Computed values

formula, space group, method, result
Ca2NbVO6 (calcium niobium vanadium oxide), No. 2, r2SCAN+U, ΔE to next VB (same spin) 0.00 eV
Ti4VO8, P1, r2SCAN+U, ΔE to next VB (same spin) 0.01 eV
AgH2Cl4, P-1, r2SCAN+rVV10, ΔE to next VB (same spin) 0.03 eV
CrO(SeO4), No. 2, r2SCAN, ΔE to next VB (same spin) 0.05 eV
ordered Cs0.5Rb0.5CoBr4, No. 2, r2SCAN+U+rVV10, ΔE to next VB (same spin) 0.00 eV
Gd4GeO8, No. 62, r2SCAN, ΔE to next VB (same spin) 0.00 eV
Rb2NbBr5Cl, I4mm, r2SCAN+rVV10, ΔE to next VB (same spin) 1.51 eV
Cs2PdIrO4 (cesium palladium iridium oxide), No. 38, r2SCAN, ΔE to next VB (same spin) 0.00 eV
Co2SbBr8, No. 12, r2SCAN+U+rVV10, ΔE to next VB (same spin) 0.13 eV
FeGeOS, No. 29, r2SCAN, ΔE to next VB (same spin) 0.00 eV
CaMoO3, P-1, r2SCAN+U, ΔE to next VB (same spin) 0.00 eV
NaCr3S5 (sodium chromium sulfide), No. 12, r2SCAN, ΔE to next VB (same spin) 0.00 eV
Sr2MnSnO6, P4/mmm, r2SCAN+U, ΔE to next VB (same spin) 0.00 eV
Cs2NaEuBr6 (cesium sodium europium bromide), No. 225, r2SCAN+rVV10, ΔE to next VB (same spin) 0.00 eV
NiTeO4, No. 74, r2SCAN+U, ΔE to next VB (same spin) 0.08 eV
NiSO4, Pmn21, r2SCAN+U, ΔE to next VB (same spin) 0.00 eV
Ni2PdF8 (nickel palladium fluoride), No. 12, r2SCAN+U, ΔE to next VB (same spin) 0.01 eV
NaCu3F7 (sodium copper fluoride), No. 15, r2SCAN, ΔE to next VB (same spin) 0.11 eV
MgUI6 (magnesium uranium iodide), No. 162, r2SCAN+rVV10, ΔE to next VB (same spin) 0.05 eV
KPdInCl6 (potassium palladium indium chloride), No. 149, r2SCAN+rVV10, ΔE to next VB (same spin) 0.00 eV
InGa2TiBr6 (indium gallium titanium bromide), No. 2, r2SCAN+U+rVV10, ΔE to next VB (same spin) 0.45 eV
RbTl2PuI6, R3, r2SCAN+rVV10, ΔE to next VB (same spin) 0.06 eV; absolute energy difference between the majority- and minority-spin VBMs 0.45 eV
Rb2RhF6 (rubidium rhodium fluoride), No. 164, r2SCAN, ΔE to next VB (same spin) 0.00 eV
Sr2Ag2NiO2Se2, No. 139, r2SCAN, ΔE to next VB (same spin) 0.35 eV
Sr2InRuO6 (strontium indium ruthenium oxide), No. 12, r2SCAN, ΔE to next VB (same spin) 0.20 eV
PrSmBr5 (praseodymium samarium bromide), No. 11, r2SCAN+rVV10, ΔE to next VB (same spin) 0.00 eV
Tl2CuNiF6, P4/mmm, r2SCAN+U, ΔE to next VB (same spin) 0.00 eV
AgZn(SeO4)2, No. 12, r2SCAN, ΔE to next VB (same spin) 0.02 eV
Ce3AgGeS7, No. 173, r2SCAN, ΔE to next VB (same spin) 0.00 eV; absolute energy difference between the majority- and minority-spin VBMs 1.08 eV
V(BF4)2, No. 15, r2SCAN+U, ΔE to next VB (same spin) 0.00 eV
TlCuAsBr6, C2, r2SCAN+rVV10, ΔE to next VB (same spin) 0.07 eV
BaLaMnTe4 (barium lanthanum manganese telluride), No. 11, r2SCAN+rVV10, ΔE to next VB (same spin) 0.00 eV